Calculated properties

Q: What does PET-OMAD-S+D3(BJ) (machine-learned potential) give for Ag2HgGeSSe3 (Cm)?
A: The formation energy per atom is -0.14 eV per atom.

Q: What does rVV10 give for Sc4AsS4 (C2/m) (remark: doubtful: it includes the strain energy of another functional's geometry)?
A: The formation energy per atom is -1.91 eV per atom.

Q: What does PBEsol give for LiBi4Nb3O14 (C2/c)?
A: The formation energy per atom is -2.09 eV per atom.

Task: estimate the r2SCAN result for U2N2Te (P-3m1).
Answer: formation energy per atom -1.61 eV per atom